Calculated properties

## Mo interstitial in a-Zr2Al2O7, charge +3, mean over cells' lowest sites
r2SCAN results
remark: this method missed its lab check; a learned potential made the glass
distance from Mo to its nearest atom: 2.02 Å